crystal & case & theory & remark & result \\
\hline
the reaction TaBr5* + Si* → TaBr4* + SiBr* on Si-terminated TaSi2(10-12) precovered with 11.8 Si per nm² & 1.53 nm² cell & harmonic transition-state theory on RPBE//rev-vdW-DF2 & the surface itself rearranges; may be too fast, as any rise to the separated fragments isn't counted & log₁₀(k1/s⁻¹), forward step, per site with θ = 1 for each adsorbed reactant, T = 200 °C 8.9; log₁₀(k1/s⁻¹), forward step, per site with θ = 1 for each adsorbed reactant, T = 300 °C 9.6; log₁₀(k1/s⁻¹), forward step, per site with θ = 1 for each adsorbed reactant, T = 400 °C 10.1 \\
Si3H8* splitting into SiH3SiH2* and SiH3* on the (112) facet of tetragonal MoSi2, Si-terminated, with 5.6 I per nm² preadsorbed & 1.24 nm² surface supercell & harmonic transition-state theory on r2SCAN+rVV10//rev-vdW-DF2 & the same calculation in rev-vdW-DF2 missed its lab check on clean surfaces' barriers; the surface itself rearranges; the barrier may be far too high, as the path may not begin at the reactant's lowest pose; the layer rearranges into a higher form than its reference, and a lower one may exist; the search may have missed a lower arrangement of the layer; only an estimate, as no saddle converged & log10(k1/s⁻¹), forward step, T = 200 °C -17.8; log10(k1/s⁻¹), forward step, T = 300 °C -12.9; log10(k1/s⁻¹), forward step, T = 400 °C -9.4 \\
the reaction CH3CH2OH* → CH3CH2O* + H* on Rh(111) precovered with 3.0 CH2CHCH2 per nm² & 1.01 nm² cell & harmonic transition-state theory on RPBE//rev-vdW-DF2 & the reactant is unbound in this method, so this means little & log10(k1/s⁻¹), forward step, T = 200 °C 3.3; log10(k1/s⁻¹), forward step, T = 300 °C 4.8; log10(k1/s⁻¹), forward step, T = 400 °C 5.9 \\
Al(CH3CH(CH2)CH3)Cl2* → AlCl2* + CH3CH(CH2)CH3* on the Al-terminated NiAl(100) surface & - & harmonic transition-state theory on r2SCAN+rVV10//rev-vdW-DF2 & the same calculation in rev-vdW-DF2 missed its lab check on barriers; the barrier may be far too high, as the top wasn't joined to the reactant; no saddle, as the path falls straight to the products & log10(k1/s⁻¹), forward step, T = 200 °C 6.1; log10(k1/s⁻¹), forward step, T = 300 °C 7.2; log10(k1/s⁻¹), forward step, T = 400 °C 8.0; log10 of the reverse rate constant in s⁻¹ at 300 °C, per site at unit coverages 7.4; log10 of the reactive sticking coefficient at 300 °C 0.0 \\
Si2Cl6(ads) → SiCl2SiCl3(ads) + Cl(ads) on NbSi2(10-12) (Si termination, Si precoverage 13.7 nm⁻²) & 1.53 nm² surface supercell & harmonic transition-state theory on optB88-vdW//rev-vdW-DF2 & the same calculation in rev-vdW-DF2 missed its lab check on clean surfaces' barriers; the layer has a lower arrangement that the search missed; may be too fast, as any rise to the separated fragments isn't counted & log10(k1/s⁻¹), forward step, T = 200 °C 9.7; log10(k1/s⁻¹), forward step, T = 300 °C 10.1; log10(k1/s⁻¹), forward step, T = 400 °C 10.4; log10 of the reactive sticking coefficient at 300 °C -0.5 \\
reaction HI* → H* + I* on Al-terminated γ-TiAl(110) precovered with 7.3 I per nm² & 1.37 nm² surface supercell & harmonic transition-state theory on rev-vdW-DF2 & this method missed its lab check on clean surfaces' barriers; the surface itself rearranges; the layer rearranges into a lower form than its reference; the layer has a lower arrangement that the search missed; counts from the reactant's rearranged layer; the search may have missed a lower arrangement of the layer; may include a further rebuilding of the surface & log10(k1/s⁻¹), forward step, T = 200 °C 8.1; log10(k1/s⁻¹), forward step, T = 300 °C 8.9; log10(k1/s⁻¹), forward step, T = 400 °C 9.4 \\
reaction Co(EtCp)2* → Co(EtCp)* + (EtCp)* on Si-terminated CoSi2(111) precovered with 4.7 I per nm² & 1.49 nm² surface supercell & harmonic transition-state theory on rev-vdW-DF2 & this method missed its lab check on clean surfaces' barriers; includes a transfer of charge that depends on the cell, and is probably overstated; DFT didn't follow the whole path; may be too fast, as any rise to the separated fragments isn't counted & log10(k1/s⁻¹), forward step, T = 200 °C -11.3; log10(k1/s⁻¹), forward step, T = 300 °C -6.9; log10(k1/s⁻¹), forward step, T = 400 °C -3.8 \\
CH3CCCCH2* → CH3CC* + CH2C* on the Al/Rh-terminated RhAl(110) surface with 15.8 preadsorbed Al atoms/nm² & 1.01 nm² surface supercell & harmonic transition-state theory on RPBE//rev-vdW-DF2 & the surface itself rearranges; only an estimate, as no saddle converged & log10(k1/s⁻¹), forward step, T = 200 °C -5.3; log10(k1/s⁻¹), forward step, T = 300 °C -2.2; log10(k1/s⁻¹), forward step, T = 400 °C 0.1; log10 of the reverse rate constant in s⁻¹ at 300 °C, per site at unit coverages 4.1 \\
CH3N(CH2)CH3_ads → CH3N(CH2)CH2_ads + H_ads on aluminum-terminated Ni2Al3(10-11) & - & harmonic transition-state theory on r2SCAN+rVV10//rev-vdW-DF2 & the same calculation in rev-vdW-DF2 missed its lab check on barriers & log10(k1/s⁻¹), forward step, T = 200 °C -0.8; log10(k1/s⁻¹), forward step, T = 300 °C 1.6; log10(k1/s⁻¹), forward step, T = 400 °C 3.2; log10 of the reverse rate constant in s⁻¹ at 300 °C, per site at unit coverages -3.4 \\
the reaction C2H6* → 2 CH3* on Pt(111) & - & harmonic transition-state theory on r2SCAN+rVV10//rev-vdW-DF2 & the same calculation in rev-vdW-DF2 missed its lab check on barriers & log10(k1/s⁻¹), forward step, T = 200 °C -11.4; log10(k1/s⁻¹), forward step, T = 300 °C -7.4; log10(k1/s⁻¹), forward step, T = 400 °C -4.6; log10 of the reverse rate constant in s⁻¹ at 300 °C, per site at unit coverages -9.6; log10 of the reactive sticking coefficient at 300 °C -18.2 \\
AlCl3* + CuI* -> AlCl3I* + Cu* on Al/Cu-terminated θ CuAl2 (101) & - & harmonic transition-state theory on RPBE//rev-vdW-DF2 & only an estimate, as no saddle converged; further bonds break past the saddle & log₁₀(k1/s⁻¹), forward step, per site with θ = 1 for each adsorbed reactant, T = 200 °C 2.3; log₁₀(k1/s⁻¹), forward step, per site with θ = 1 for each adsorbed reactant, T = 300 °C 4.1; log₁₀(k1/s⁻¹), forward step, per site with θ = 1 for each adsorbed reactant, T = 400 °C 5.3; log10 of the reverse rate constant in s⁻¹ at 300 °C, per site at unit coverages 11.0 \\
the reaction Mo(C6H6)2* → Mo(C6H6)* + C6H6* on Mo(110) precovered with 11.4 O per nm² & 1.75 nm² cell & harmonic transition-state theory on r2SCAN+rVV10//rev-vdW-DF2 & the same calculation in rev-vdW-DF2 missed its lab check on clean surfaces' barriers; includes a transfer of charge that depends on the cell, and is probably overstated; the layer has a lower arrangement that the search missed; the path may rise further; only an estimate, as no saddle converged & log10(k1/s⁻¹), forward step, T = 200 °C 5.4; log10(k1/s⁻¹), forward step, T = 300 °C 6.6; log10(k1/s⁻¹), forward step, T = 400 °C 7.5 \\
the reaction SiHN(CH3)2* → N(CH3)2* + SiH* on Sc/Si-terminated ScSi(010) (axes c < a < b) & - & harmonic transition-state theory on r2SCAN+rVV10//rev-vdW-DF2 & the same calculation in rev-vdW-DF2 missed its lab check on barriers & log10(k1/s⁻¹), forward step, T = 200 °C 9.9; log10(k1/s⁻¹), forward step, T = 300 °C 10.6; log10(k1/s⁻¹), forward step, T = 400 °C 11.0; log10 of the reverse rate constant in s⁻¹ at 300 °C, per site at unit coverages 5.3 \\
reaction Al(CH3CH(CH2)CH3)2(acac)* → Al(CH3CH(CH2)CH3)(acac)* + CH3CH(CH2)CH3* on Al/Cu-terminated η2-CuAl(001) (axes b < c < a) & acac: acetylacetonate & harmonic transition-state theory on r2SCAN+rVV10//rev-vdW-DF2 & the same calculation in rev-vdW-DF2 missed its lab check on barriers & log10(k1/s⁻¹), forward step, T = 200 °C 8.5; log10(k1/s⁻¹), forward step, T = 300 °C 9.2; log10(k1/s⁻¹), forward step, T = 400 °C 9.8; log10 of the reverse rate constant in s⁻¹ at 300 °C, per site at unit coverages 3.2; log10 of the reactive sticking coefficient at 300 °C 0.0 \\
reaction Ru(CH2CHCHCH2)(PhEt)* → Ru(cyclo[C(CH2CH2)CHCHCHCHCH])(CH2CHCHCH2)* + H* on Ru(10-15) precovered with 5.9 CO per nm² & 1.69 nm² cell, PhEt: ethylbenzene & harmonic transition-state theory on optB88-vdW//rev-vdW-DF2 & the same calculation in rev-vdW-DF2 missed its lab check on clean surfaces' barriers; an adsorbed state may be short-lived; may be too fast, as any rise to the separated fragments isn't counted & log10(k1/s⁻¹), forward step, T = 200 °C -0.4; log10(k1/s⁻¹), forward step, T = 300 °C 1.7; log10(k1/s⁻¹), forward step, T = 400 °C 3.2 \\
step HF* → F* + H* on the Al-terminated RuAl(100) surface with a F precoverage of 14.9 nm⁻² & 1.07 nm² surface supercell & harmonic transition-state theory on optB88-vdW//rev-vdW-DF2 & the same calculation in rev-vdW-DF2 missed its lab check on clean surfaces' barriers; the surface itself rearranges; the layer rearranges into a higher form than its reference, and a lower one may exist & log10(k1/s⁻¹), forward step, T = 200 °C 4.5; log10(k1/s⁻¹), forward step, T = 300 °C 5.7; log10(k1/s⁻¹), forward step, T = 400 °C 6.5; log10 of the reverse rate constant in s⁻¹ at 300 °C, per site at unit coverages -2.6; log10 of the reactive sticking coefficient at 300 °C, neglecting site blocking by the layer -6.0 \\
the reaction Zr(CH3)2Cp2* → Zr(CH3)Cp2* + CH3* on Al-terminated D023-ZrAl3(110) & - & harmonic transition-state theory on optB88-vdW//rev-vdW-DF2 & the same calculation in rev-vdW-DF2 missed its lab check on barriers; the barrier may be too low, as DFT didn't follow the whole path; the barrier may be far too high, as the path may not begin at the reactant's lowest pose & log10(k1/s⁻¹), forward step, T = 200 °C 7.4; log10(k1/s⁻¹), forward step, T = 300 °C 8.5; log10(k1/s⁻¹), forward step, T = 400 °C 9.2; log10 of the reverse rate constant in s⁻¹ at 300 °C, per site at unit coverages 1.1; log10 of the reactive sticking coefficient at 300 °C -3.0 \\
Al(CH3)2Cl* + Ti(CH3)Cl3* → Al(CH3)2Cl2* + Ti(CH3)Cl2* on Al3Ti(110) (Al termination) & - & harmonic transition-state theory on rev-vdW-DF2 & this method missed its lab check on barriers; an adsorbate has partly split; further bonds break past the saddle & log₁₀(k1/s⁻¹), forward step, per site with θ = 1 for each adsorbed reactant, T = 200 °C 4.7; log₁₀(k1/s⁻¹), forward step, per site with θ = 1 for each adsorbed reactant, T = 300 °C 6.1; log₁₀(k1/s⁻¹), forward step, per site with θ = 1 for each adsorbed reactant, T = 400 °C 7.0 \\
the reaction SiH3N(CH3)2* → N(CH3)2* + SiH3* on Co/Si-terminated CoSi(100) precovered with 3.4 CH2CHCH2 per nm² & 1.17 nm² cell & harmonic transition-state theory on optB88-vdW//rev-vdW-DF2 & the same calculation in rev-vdW-DF2 missed its lab check on clean surfaces' barriers; an adsorbed state may be short-lived; it may split as it lands; the layer rearranges into a higher form than its reference, and a lower one may exist; only an estimate, as no saddle converged; may be too fast, as any rise to the separated fragments isn't counted & log10(k1/s⁻¹), forward step, T = 200 °C -4.1; log10(k1/s⁻¹), forward step, T = 300 °C -1.3; log10(k1/s⁻¹), forward step, T = 400 °C 0.7 \\
the reaction H2O* → OH* + H* on Ir(211) precovered with 1.8 CH2CHCH2 per nm² & 1.09 nm² cell & harmonic transition-state theory on r2SCAN+rVV10//rev-vdW-DF2 & the same calculation in rev-vdW-DF2 missed its lab check on clean surfaces' barriers & log10(k1/s⁻¹), forward step, T = 200 °C 8.2; log10(k1/s⁻¹), forward step, T = 300 °C 8.9; log10(k1/s⁻¹), forward step, T = 400 °C 9.5; log10 of the reverse rate constant in s⁻¹ at 300 °C, per site at unit coverages 1.6 \\
H transfer from adsorbed Si3H8 to the surface, leaving adsorbed SiH3SiH2SiH2, on Si-terminated C54-TiSi2(111) already bearing 3.7 N(CH3)2 per square nanometer & 1.36 nm² surface supercell & harmonic transition-state theory on rev-vdW-DF2 & this method missed its lab check on clean surfaces' barriers; an adsorbed state may be short-lived; it may split as it lands; the surface itself rearranges; the layer rearranges into a higher form than its reference, and a lower one may exist & log10(k1/s⁻¹), forward step, T = 200 °C 2.4; log10(k1/s⁻¹), forward step, T = 300 °C 3.8; log10(k1/s⁻¹), forward step, T = 400 °C 4.8 \\
the reaction SiH2Cl2* → SiHCl2* + H* on Si-terminated tetragonal WSi2(112) precovered with 14.5 O per nm² & 1.24 nm² cell & harmonic transition-state theory on optB88-vdW//rev-vdW-DF2 & the same calculation in rev-vdW-DF2 missed its lab check on clean surfaces' barriers; the surface itself rearranges; it may split as it lands; the layer has a lower arrangement that the search missed; the barrier may be too high, as the path starts above the reactants' lowest state; the layer rearranges into a higher form than its reference, and a lower one may exist; may include a further rebuilding of the surface & log10(k1/s⁻¹), forward step, T = 200 °C -15.7; log10(k1/s⁻¹), forward step, T = 300 °C -10.8; log10(k1/s⁻¹), forward step, T = 400 °C -7.4 \\
the reaction cyclo[CH(SiI)CHCHCHCH]* → (Cp)* + SiI* on Si-terminated HfSi(210) (axes b < c < a) & - & harmonic transition-state theory on RPBE//rev-vdW-DF2 & the saddle has no imaginary mode on a rigid slab & log10(k1/s⁻¹), forward step, T = 200 °C 5.6; log10(k1/s⁻¹), forward step, T = 300 °C 6.7; log10(k1/s⁻¹), forward step, T = 400 °C 7.5; log10 of the reverse rate constant in s⁻¹ at 300 °C, per site at unit coverages 4.6 \\
the reaction SiH4* → SiH3* + H* on Si-terminated MnP-type RhSi(011) (axes b < a < c) precovered with 15.2 Si per nm² & 1.58 nm² cell & harmonic transition-state theory on optB88-vdW//rev-vdW-DF2 & the same calculation in rev-vdW-DF2 missed its lab check on clean surfaces' barriers & log10(k1/s⁻¹), forward step, T = 200 °C 3.3; log10(k1/s⁻¹), forward step, T = 300 °C 4.6; log10(k1/s⁻¹), forward step, T = 400 °C 5.5; log10 of the reverse rate constant in s⁻¹ at 300 °C, per site at unit coverages -1.6; log10 of the reactive sticking coefficient at 300 °C -6.3 \\